Calculated properties

Calculations on BHF* → BF* + H* on Rh(211) with optB88-vdW//rev-vdW-DF2 (remark: the same calculation in rev-vdW-DF2 missed its lab check; the saddle is mainly another motion than the bond's breaking) yield an activation energy from the adsorbed reactant of 0.02 eV.

Calculations on an extra Ru atom in amorphous InGaZnO4 (Fermi level at mid-gap) with r2SCAN+rVV10 on r2SCAN geometries (remark: not checked against measurements; a learned potential made the glass; the cell was lower at charge +3, which isn't counted) yield a most stable charge state of 4 e.

Calculations on the reaction Cl(surface) + HF(g) → F(surface) + HCl(g) on Si0.5Ge0.5(100)-2×1 with one Cl per dimer atom, post-replacement of 0.8 Cl/nm² with F (1.23 nm² cell) with RPBE//r2SCAN+rVV10 (remark: r2SCAN+rVV10 missed its lab check on metals; one random arrangement of the alloy) yield an average reaction energy from zero to this coverage of -0.26 eV.

Calculations on interstitial H paired with O-site C in bixbyite In2O3 in Ia-3, cubic (charge -1, atom: In with 1 C at 2.15 Å and 5 O at 2.20 to 2.28 Å, 2.2 Å from the defect) with r2SCAN ΔSCF (remark: such values missed their lab check, which had only other elements) yield a ΔEB(In 3d) relative to the same site in the perfect lattice of -0.75 eV, an In 3d binding energy minus its site-averaged value in the defect-free lattice of -0.74 eV, an initial-state term of ΔEB(In 3d) (defective minus perfect crystal, same site) of -0.50 eV and a final-state relaxation contribution to the In 3d BE shift from the perfect-lattice value at the same site of -0.25 eV.

Calculations on the metathesis reaction IrH(CO)4 + Al(CH3)3 → Ir(CH3)(CO)4 + AlH(CH3)2 in the gas phase with ωB97M-V//ωB97X-D3(BJ) (remark: not checked against measurements) yield an enthalpy barrier at 298 K with respect to the free reactants on the singlet potential energy surface of 181.3 kJ mol⁻¹.

Calculations on a Ga atom (bonded to 5 O and 1 H; to 5 O without the defect; 1.90 Å from the defect) at an O vacancy holding one H (charge -1; as H on metal; the missing O was bonded to 1 In, 1 Ga and 1 Zn; nearest metals In at 1.6 Å, Ga at 1.7 Å, Zn at 2.5 Å, Zn at 2.7 Å and Ga at 3.7 Å) in InGaZnO4 in the amorphous phase with HSE06 on r2SCAN geometries (remark: such values missed their lab check; a learned potential made the glass; metals trap two of the electrons, and in HSE06 such forms are almost never as stable as charge +1) yield a nuclear quadrupole coupling constant C_Q of ⁷¹Ga of -12.3 MHz.

With r2SCAN+rVV10, we obtain for vacancy-compensated antipolar Pbca-HfO2 (12.5 cation% Al, 6.25 cation% Ce, 3.12% of O sites vacant) (stress-free, one quasi-random Hf26Al4Ce2O62 cell) (remark: not checked against measurements) a total energy difference with respect to the polar Pca2_1 polymorph of -12.0 meV per formula unit.

Calculations on cobalt-doped tetragonal Hf0.5Zr0.5O2 (space group P42/nmc) with Co on 9.38% of its cation sites and compensating vacancies on 4.69% of its O sites (stress-free, one quasi-random Zr15Hf14Co3O61 cell) with r2SCAN+rVV10 (remark: the tetragonal cell is distorted, and is tetragonal only on average) yield an effective number of nearest neighbors of Co of 4.9, a mean bond distance of Co to its bonded neighbours of 2.076 angstrom, an effective number of nearest neighbors of Hf of 6.7, a mean bond distance of Hf to its bonded neighbours of 2.130 angstrom, an effective number of nearest neighbors of Zr of 6.7 and a mean bond distance of Zr to its bonded neighbours of 2.150 angstrom.

Calculations on lone platinum atom on a free-standing one-layer 1T-HfSe2 membrane with one missing Se atom in the top face (where it lands from above, in a periodic sheet of 47 atoms) with HSE06+rVV10 on r2SCAN+rVV10 geometries yield a HOMO level, with the atom-side vacuum level as zero of -6.21 eV and a lowest unoccupied level relative to vacuum on the atom side of -4.72 eV.

Calculations on a free-standing [111] nanowire (d = 0.86 nm) of W in Im-3m, cubic (10 atoms per repeat) with DFT (r2SCAN) yield a density of states at the Fermi level of 1.03 states/(eV atom).

With hybrid DFT (HSE06), we obtain for interstitial Hf in monoclinic HfO2 (net spin 1 μB at charge +1 and 0 μB at charge 0, in a metastable form at charge +1) an E(0/+1) - E_VBM of 4.66 eV and an E_CBM - E(0/+1) of 1.06 eV.

Calculations on interstitial N in wurtzite GaN (charge +1, Cs symmetry, local vibrational mode: the highest of 2, mainly a stretch of N-N) with DFT (r2SCAN) yield a ν_harm(¹⁵N) − ν_harm(¹⁴N) for isotopic substitution of the defect N of -24.7 cm^-1 and a harmonic isotopic shift on substituting ¹⁵N for ¹⁴N at a site 1.26 Å from the defect's N of -25.7 cm^-1.

Calculations on the Se + Mo system (two neutral atoms in free space) (lowest electronic state found, classical scattering by the repulsive part of the potential, Se striking Mo at rest, by laboratory energy) with scalar-relativistic r2SCAN (remark: not checked against measurements) yield a nuclear stopping cross-section Sn(E) at E = 182 eV of 415 eV Å², a nuclear stopping cross-section Sn(E) at E = 547 eV of 780 eV Å², a nuclear stopping cross-section Sn(E) at E = 1823 eV of 1380 eV Å² and a nuclear stopping cross-section Sn(E) at E = 5469 eV of 2210 eV Å².

With r2SCAN+rVV10, we obtain for the etch step (*Si)3Si(CH3) + HF(g) → (*Si)2SiF(CH3) + *SiH (HF breaking the Si-Si back bond) on Si(111), with one CH3 on each top Si atom (1.15 nm² cell) a Si-F distance at the transition state (a bond that the reaction forms) of 2.97 Å, a Si-H distance at the transition state (a bond that the reaction forms) of 1.62 Å, a scissile F–H bond length in the transition structure of 1.56 angstrom, a scissile Si–Si bond length in the transition-state geometry of 2.85 angstrom and a lower bound on the imaginary frequency of the transition state of 513 cm^-1.

Calculations on C at the coincidence interface of Rh(111) with Ti(0001) (one solute atom per 1.00 nm², matched at 16:13 surface cells, rotated by 13.9°, Ti strained by 1.6% and 1.6%) with DFT (r2SCAN) (remark: not checked against measurements; an idealized interface, with no sites tried inside the Ti; a lower structure may exist; the conductor would break within itself first) yield a free-surface segregation energy from an interstitial site in bulk Rh (negative if bound) (solute on the Ti fracture surface) of -1.66 eV.

With PBEsol + Landauer transport, we obtain for cobalt impurity at the Σ5 (210)[001] symmetric tilt boundary in fcc iridium (substituting for Ir, 1.21 solute atoms per nm²) (remark: the same calculation in r2SCAN missed its lab check on pure metals' clean boundaries; what a magnetic solute adds depends strongly on the functional; may not be converged) a spin-up specific resistance of 1.00 fΩ m² and a spin-down RA product of 0.942 fΩ m².